DFT results

Ca2AgGa3 in Cm
functional: r²SCAN
worst-axis resistivity scaling figure of merit ρ0 × λ: 26.4 ×10⁻¹⁶ Ω m²